Calculated properties

## a-SiO2 terminated by OH at an areal density of 4.1 nm⁻², band of the N-C stretch of CH3 bonded to N (mixed with the N-C stretch of CH2 bonded to C and N; skeletal bend at Hf bonded to three N and O; the highest in wavenumber of 3 such; one mode per cell) at the reacting site after the step O-H* + Hf(NEtMe)4 → O-Hf(NEtMe)3* + HNEtMe, cell area 1.5 nm²
r2SCAN+rVV10 results
remark: one small patch, and a learned potential made the glass; the product may have lower forms
mean bond distance of the stretching bonds: 1.446 angstrom
Cartesian interatomic force constant along the bond: 21.0 eV/Å²
participation of the named motion in the band: 25 %

## In2O3 in the amorphous phase, In atom (bonded to 5 O at 2.05 to 2.20 Å), quenched structure 4, no defects
r2SCAN with semicore states results
remark: such values missed their lab check, which had only other elements; a learned potential made the glass
indium-115 quadrupolar coupling C_Q: -233 MHz

## monoclinic HfO2, Ir interstitial, net magnetization 1 μB (q = 0), 0 μB (q = -1), metastable geometry for q = 0
HSE06 results
remark: one charge is never the lowest (negative U); such values missed their lab check
E_rel (q = 0, from the q = -1 geometry): 1.03 eV
Huang–Rhys factor in charge state 0, starting from the geometry of charge state -1: 30
effective mode energy in charge state 0, one-dimensional 0/-1 configuration coordinate: 29 meV
E_rel (q = -1, from the q = 0 geometry): 1.12 eV
Huang–Rhys factor in charge state -1, starting from the geometry of charge state 0: 31
effective mode energy in charge state -1, one-dimensional 0/-1 configuration coordinate: 30 meV

## wurtzite GaN with Li on 4.17% of the cation sites and Ti on 8.33% of the cation sites, stress-free, one quasi-random Ga42Ti4Li2N48 cell
HSE06 results
remark: not checked against measurements
open-circuit longitudinal sound velocity along the c axis: 7.91 km s⁻¹

## gaseous Sn(CH2tBu)Cl3⁺, doublet, cation of: trichloro(neopentyl)tin
ωB97X-D3(BJ) results
remark: the ion is at best metastable
Hirshfeld charge q(Sn): 0.63 e
Hirshfeld charge on the neopentyl ligand: 0.52 e
Hirshfeld charge q(Cl) per atom: -0.06 e
Hirshfeld spin population on the Sn atom: 0.15
Hirshfeld spin population on the neopentyl ligand: 0.64
spin population (Hirshfeld) of each chlorine atom: 0.06

## gaseous SiH2F2, 10 Pa in 100 Pa N2
unimolecular rate theory on r2SCAN-D4//PBE0-D3(BJ) results
remark: the same calculation in ωB97M-V missed its lab check on main-group rates
log10(total rate constant/s⁻¹) for single-step unimolecular thermal decomposition at 100 °C: -33.9
log10(total rate constant/s⁻¹) for single-step unimolecular thermal decomposition at 200 °C: -23.9
log10(total rate constant/s⁻¹) for single-step unimolecular thermal decomposition at 300 °C: -17.4
log10(total rate constant/s⁻¹) for single-step unimolecular thermal decomposition at 400 °C: -12.8

## gaseous La(SiH3)3
PBE0-D3(BJ) results
permanent electric dipole moment: 2.13 D
HOMO energy level: -6.35 eV
computed energy difference between the LUMO and the HOMO: 3.75 eV
ZPVE: 177.4 kJ mol⁻¹
S°_298: 467 J/(mol K)
harmonic IR peak position of the most intense band: 822 1/cm

## gaseous Zr(NMe2)4(thf), thf: tetrahydrofuran
PBE0-D3(BJ) results
permanent electric dipole moment: 3.73 D
HOMO energy level: -5.13 eV
computed energy difference between the LUMO and the HOMO: 4.77 eV
ZPVE: 1164.8 kJ mol⁻¹
S°_298: 735 J/(mol K)
harmonic IR peak position of the most intense band: 2948 1/cm

## O DB with two Al back bonds near the amorphous Al2O3/monolayer MoS2 interface, 1.7 Å deep in a-Al2O3, measured from interface 1
HISS results
remark: one site in one model; shallow levels aren't counted
q_stable at E_F = E_V(monolayer MoS2): 0.00 e
energetically favored charge state for a Fermi energy at the bottom of the conduction band of single-layer MoS2: -1 e

## ZnO, P on the O site, uncharged, 1 unpaired spin per defect, 1×10^20 defects per cm³, mean over directions
HSE06 (partly with r2SCAN force constants) + T-matrix and Boltzmann transport results
remark: the same calculation in r2SCAN missed its lab check; leaves out scattering by the defect's spin or reorientation; the change in the bonds probably reaches beyond the atoms calculated
LTC at room temperature with the defect modelled solely by its mass difference ΔM: 53.6 W m-1 K-1
κ_lat at room temperature with the defect modeled as a pure force-constant perturbation: 29.9 W m-1 K-1

## model native oxide of Cu: Cu2O(100), bridging OH coverage 5.6 per nm², tetrakis(ethylmethylamido)hafnium adsorbed, 1.43 nm² supercell
rev-vdW-DF2//r2SCAN+rVV10 results
remark: not checked against measurements
energy change on adsorption of the intact molecule (negative if bound): -1.11 eV

## the reaction Ta(CH3)Cl* → TaCl* + CH3* on Si-terminated TaSi2(10-12)
rev-vdW-DF2 results
remark: this method missed its lab check
energy barrier for the surface reaction from the adsorbed initial state: 0.51 eV

## HfN in Fm-3m, vacancy-assisted Co migration, substitutional on the Hf site, paired with a Hf vacancy, chemical potentials limited by the elemental phases or spontaneous vacancy formation, competing compounds neglected
RPBE on r2SCAN geometries results
remark: the same calculation in r2SCAN missed its lab check; diffusion in real samples may be far faster
diffusion activation energy at the equilibrium vacancy concentration under Hf-rich conditions: 3.60 eV
diffusion activation energy at the equilibrium vacancy concentration under N-rich conditions: 2.83 eV

## amorphous In-Ga-Zn-O (In:Ga:Zn = 1:2:1), Ga atom (bonded to 4 O; 3.56 Å from the defect) at interstitial H (charge -1; as a hydroxyl; nearest metals Ga at 2.5 Å, Ga at 2.6 Å, Ga at 2.9 Å, Ga at 3.0 Å and Zn at 3.2 Å)
r2SCAN results
remark: not checked against measurements; a learned potential made the glass; metals trap two of the electrons, and in HSE06 such forms are almost never as stable as charge +1; without the cell's charged background, about 0.2 eV higher per unit of positive charge; with the core hole its sign may differ
Ga 1s BE shift (initial state only) vs. mean Ga BE of the defect-free film: -0.19 eV
defect-induced initial-state shift in the Ga 1s binding energy of the same atom: -0.06 eV

## (Na, Y)-codoped w-ZnO with Na on 4.17% and Y on 4.17% of cation sites, fully relaxed, single Zn44Na2Y2O48 SQS
HSE06 results
remark: this method missed its lab check
computed E_gap (counting any defect levels): 2.61 eV

## CCHCHCCHC(C)O adsorbed on the Rh (211) facet
rev-vdW-DF2 results
remark: this method missed its lab check
reaction energy to form it from the gases CH4, H2O and H2: 7.41 eV

## InGaZnO4 in the amorphous phase, O atom (bonded to 2 In, 1 Ga and 1 Zn; 2.69 Å from the defect) at an O vacancy holding one H (charge -1; as H on metal; the missing O was bonded to 2 In and 2 Zn; nearest metals In at 2.0 Å, Zn at 2.0 Å, In at 2.5 Å, Zn at 2.8 Å and Ga at 3.6 Å)
HSE06 on r2SCAN geometries results
remark: such values missed their lab check; a learned potential made the glass; it may ionize in a larger cell; metals trap two of the electrons, and in HSE06 such forms are almost never as stable as charge +1
¹⁷O quadrupole coupling C_Q (eQV_zz/h): 4.89 MHz

## stack of monoclinic HfO2(010) between TiN(001) electrodes, the stack's interface 2
r2SCAN results
remark: one small model of the interface
n_N-Hf (areal density of electrode-to-oxide bonds): 4.7 per nm²
arithmetic mean of the N-Hf bond lengths linking the electrode to the oxide: 2.45 angstrom
n_Ti-O (areal density of electrode-to-oxide bonds): 10.3 per nm²
arithmetic mean of the Ti-O bond lengths linking the electrode to the oxide: 2.12 angstrom

## isolated As⁰–Sb⁰ atom pair, different orbitals for different spins, lowest state found
scalar-relativistic r2SCAN results
remark: spin-contaminated, so the true ground state's may differ
excess of α over β electrons at an interatomic distance of 0.5 Å: 0.00

## cyclo[CCHCHCHCHCH]* + O* → cyclo[CCCHCHCHCH]* + OH* on Ru(0001)
rev-vdW-DF2 results
remark: not checked against measurements
Δ_rE for separately adsorbed species: 1.15 eV

## Ni(CH3CH(CH3)NCHCHNC(CH3)CH3)(iPr-dad) adsorbed on Ni/Si-terminated NiSi(111), iPr-dad: 1,4-diisopropyl-1,4-diazabutadiene
rev-vdW-DF2 results
r(Ni–C) within the adsorbate: 2.12 angstrom
r(Ni–N) within the adsorbate: 2.00 angstrom

## polar orthorhombic (Pca21) Hf0.5Zr0.5O2 with La on 6.25% of the cation sites, Si on 3.12% of the cation sites and compensating vacancies on 1.56% of the O sites, stress-free, one quasi-random Zr15Hf14La2SiO63 cell, uniform polarization reversal with oxygen crossing the cation planes, through Pbcm
PBEsol results
remark: the same calculation in r2SCAN+rVV10 missed its lab check; includes an atom's hop to another site; real films switch at far lower fields
forward intrinsic coercive field (maximum-slope estimate from the switching path): 13.2 MV/cm
intrinsic E_c from the steepest slope of the path (backward): 31.7 MV/cm

## an extra Zn atom in amorphous Ta36Si14N50, relaxed from the largest voids, mean over sites
PBEsol on r2SCAN geometries results
remark: the same calculation in r2SCAN missed its lab check; a learned potential made the glass; other atoms move most in some hops; the glass settled further at some sites; a lower path may be missing; single hops understate the barrier to diffusion
lowest single-hop migration barrier: 1.36 eV
formation energy of the saddle-point configuration of the lowest-barrier hop, with μ_Zn = E(bulk Zn): 1.94 eV

## polar o-HfO2 with 12.5% of the cations replaced by Sc and 3.12% of the O sites left vacant as compensation, (001) film, +2% epitaxial strain, one Hf28Sc4O62 SQS supercell
LDA results
remark: not checked against measurements
lattice parameter a: 5.257 angstrom
unit-cell parameter b: 5.086 angstrom
cell parameter c: 4.944 angstrom

## Si0.5Ge0.5(100)-(2×1):H (one H bonded to each dimer atom), band of the bend of SiH bonded to two Ge and Si (mixed with the bend of SiH bonded to three Ge; 5 modes per cell), cell area 1.2 nm²
r2SCAN+rVV10 results
remark: not checked against measurements; this method's intensities are noisy on Si and Ge, and weak ones by twofold or more; one random arrangement of the alloy
out-of-plane IR intensity per cell: 0.4 km/mol

## wurtzite Al0.75Sc0.25N with Y on 4.17% of the cation sites, stress-free, one quasi-random Al34Sc12Y2N48 cell
PBEsol results
clamped static relative permittivity perpendicular to the c axis: 9.95
static dielectric constant parallel to c at constant strain, ε_∥^S: 13.35

## nitrogen substituting for oxygen in amorphous indium zinc oxide with In:Zn = 2:1, O site, first-shell In at 2.13, 2.17, 2.18 and 2.24 Å in the undefected cell
r2SCAN results
remark: a learned potential made the glass; not checked against measurements, and a related check on crystals missed; a single hole may be bound too weakly; one site in one model; in a larger cell the conduction band may take its electrons
charge-state transition level (0/1−) under the CBM: 0.07 eV
charge-state transition level (0/1−) referenced to the VBM: 0.64 eV

## gas-phase reaction V(NCO)4 → V(NCO)3 + NCO
r2SCAN-D4//PBE0-D3(BJ) results
remark: not checked against measurements
bond dissociation enthalpy at 298 K: 353.0 kJ mol⁻¹

## NbLiO3 in R3c, structure type LiNbO3, equal biaxial tensile strain parallel to (0001), stress-free along the normal
r2SCAN results
length of the most stretched Li–O bond at 0% biaxial strain: 2.049 angstrom
length of the most stretched Li–O bond at 0.8% biaxial strain: 2.074 angstrom
length of the most stretched Li–O bond at 2% biaxial strain: 2.116 angstrom
length of the most stretched Li–O bond at 4% biaxial strain: 2.197 angstrom

## gas-phase ion-pair formation e⁻ + MoCl2(PMe3) → MoCl2⁻ + PMe3⁺ + e⁻
r2SCAN-D4//ωB97X-D3(BJ) results
remark: not checked against measurements
thermochemical onset at 0 K: 6.97 eV

## clean RuAl(110) surface, C atom (bonded to 3 H and C; one of 3 alike) of intact adsorbed (2,4-dimethylpentadienyl)(ethylcyclopentadienyl)ruthenium, adsorption density 1.00 nm⁻²
r2SCAN ΔSCF on r2SCAN+rVV10 geometries results
remark: not checked against measurements; partly dissociated, with a bond stretched by over 18%
core-level C 1s binding-energy shift (relative to C bonded to 3 H and C in gaseous Ru(EtCp)(dmpd), 1.51 Å from its heavy neighbour, after adding the adsorbate-free surface's work function): -0.60 eV
initial-state part of the C 1s shift (relative to C bonded to 3 H and C in gaseous Ru(EtCp)(dmpd), 1.51 Å from its heavy neighbour, after adding the adsorbate-free surface's work function): 1.19 eV
final-state (screening) part of the C 1s shift (relative to C bonded to 3 H and C in gaseous Ru(EtCp)(dmpd), 1.51 Å from its heavy neighbour, after adding the adsorbate-free surface's work function): -1.79 eV

## O⁻ + Hf channel in DEA to gaseous HfO
r2SCAN-D4//ωB97X-D3(BJ) results
remark: not checked against measurements; includes a large, rough spin-orbit shift; an atom's spin-orbit lowering may be too small
thermochemical onset at 0 K: 6.74 eV